Computed values

With mBEEF, we obtain for La2GaGe in Fm-3m an atomic volume of 26.0 Å^3/atom.